compound & case & theory & remark & result \\
\hline
amorphous SiO₂ film surface with an areal OH density of 4.1/nm² & reaction O-H* + HfCp(NMe2)3 → O-Hf(C5H5)(NMe2)2* + HNMe2 (HfCp(NMe2)3 = (cyclopentadienyl)tris(dimethylamido)hafnium) at a full inhibitor layer of (dimethylamino)trimethylsilane (bound by SiMe3(NMe2) + H* → SiC3H9* + C2H7N; 2.8 per nm²), A = 1.45 nm², P = 10 Pa & transition-state theory on HSE06-D3(BJ)//r2SCAN+rVV10 & not checked against measurements; from a constrained structure, not a true saddle; one patch of a glass that a learned potential made; the slab has a lower form; with estimated vibrations & Arrhenius activation energy of the reaction from the adsorbed state (250 °C) 2.42 eV; log10 of the rate constant of the reaction from the adsorbed state in s⁻¹ (250 °C) -13.1; log10 of the reaction probability per collision (250 °C) -26.7 \\
a-Si₃N₄ with 4.3 NH₂/nm² and 4.3 NH/nm² & reaction N-H* + MoF6 → N-MoF5* + HF at a full inhibitor layer of acetic acid (bound by AcOH + NH2* → C2H3O2* + NH3; 4.3 per nm²), A = 1.16 nm², P = 10 Pa & transition-state theory on optB88-vdW//r2SCAN+rVV10 & not checked against measurements; its edge-sharing tetrahedra may be unusually reactive; one patch of a glass that a learned potential made; the slab has a lower form; with estimated vibrations & Arrhenius activation energy of the reaction from the adsorbed state (400 °C) 1.14 eV; log10 of the rate constant of the reaction from the adsorbed state in s⁻¹ (400 °C) 2.7; log10 of the reverse rate constant in s⁻¹ (400 °C) 2.5; Arrhenius activation energy of desorption of the gaseous product (400 °C) 0.39 eV; log10 of the rate constant of desorption of the gaseous product in s⁻¹ (400 °C) 12.6; log10 of the reaction probability per collision (400 °C) -8.5 \\
bare Ru(0001) & reaction MoCl5 → MoCl4* + Cl* at a full inhibitor layer of (dimethylamino)trimethylsilane (bound by SiMe3(NMe2) → SiC5H14N* + ½ H2; 1.9 per nm²), 1.57 nm² cell, gas at 10 Pa & transition-state theory on r2SCAN+rVV10 & not checked against measurements; the inhibitors move aside, over an unknown barrier; with estimated vibrations & Arrhenius activation energy of the reaction from the adsorbed state (400 °C) 0.16 eV; log10 of the prefactor of the reaction from the adsorbed state in s⁻¹ (400 °C) 13.2; log10 of the rate constant of the reaction from the adsorbed state in s⁻¹ (400 °C) 12.0; log10 of the reverse rate constant in s⁻¹ (400 °C) 9.3; log10 of the forward rate per site in s⁻¹, ignoring the reverse reaction (400 °C) 4.1 \\